Calculated properties

At the rev-vdW-DF2 level, the band of the O-H stretch of OH bonded to two Al (the higher in wavenumber of 2 such; 3 modes per cell) at the reacting site before the step O-H* + MoF6 → O-MoF5* + HF on hydroxylated alpha-Al2O3 (0001) carrying 15.3 × 10¹⁴ bridging OH/cm² (1.4 nm² cell) shows a mean length of the stretching bonds of 0.968 Å.

According to r²SCAN+rVV10, the band of the Ge-Cl stretch of Cl bonded to Ge (one mode per cell) at the reacting site before the step H(g) + Cl* → HCl(g) (at a surface Ge atom next to Si) on Cl-covered Si(001)-2×1 (2.4 nm² cell) has a mean length of the stretching bonds of 2.167 Å and a Cartesian force constant between the bond's two atoms (along the bond) of 12.6 eV/Å².

At the r²SCAN+rVV10 level, the band of the Mo-Cl stretch of Cl bonded to Mo (mixed with the skeletal bend at Si bonded to four O; skeletal bend at Mo bonded to four Cl and two O; 2 modes per cell) at the reacting site before the step O-H* + O-MoCl4* → (O)2MoCl3* + HCl (earlier: MoCl5 binds at O-H and loses Cl as HCl) on a-SiO2 surface at a coverage of 4.1 OH/nm² (1.5 nm² cell) (remark: one small patch, and a learned potential made the glass) shows a mean length of the stretching bonds of 2.239 Å and a Cartesian force constant between the bond's two atoms (along the bond) of 14.6 eV/Å².

According to GGA-PBEsol, the band of the symmetric N-H stretch of NH2 bonded to Si (3 modes per cell) on amorphous Si3N4 with 4.3 NH2/nm² and 4.3 NH/nm² (1.2 nm² cell) (remark: one small patch, and a learned potential made the glass) has a mean length of the stretching bonds of 1.023 Å.

According to r²SCAN+rVV10, the band of the antisymmetric P-H stretch of PH2 bonded to P (one mode per cell) at the reacting site after the step PH3(g) + H* → PH2* + H2(g) (at a surface P atom; with one H on each dimer) on H-covered In0.5Ga0.5P(001)-2×2 (1.3 nm² cell) (remark: the product may have lower forms) has a mean length of the stretching bonds of 1.421 Å and a Cartesian force constant between the bond's two atoms (along the bond) of 19.8 eV/Å².

According to rev-vdW-DF2, the band of the Ge-H stretch of GeH bonded to three Ge (one mode per cell) at the reacting site before the step O-H* + MoO2Cl2 → O-MoO2Cl* + HCl on 2×1-reconstructed (100) face of germanium with each row consisting of identically oriented OH–Ge–Ge–H dimers (1.3 nm² cell) has a mean length of the stretching bonds of 1.554 Å.

At the rev-vdW-DF2 level, the band of the C-O stretch of CO bonded to Mo (the higher in wavenumber of 2 such; one mode per cell) at the reacting site after the step Mo(CO)6 → Mo(CO)5* + CO on hydroxylated (-111) surface of monoclinic HfO2 with 2.3 terminal OH/nm² and 2.3 bridging OH/nm² (1.3 nm² cell) (remark: the product may have lower forms) shows a mean length of the stretching bonds of 1.154 Å.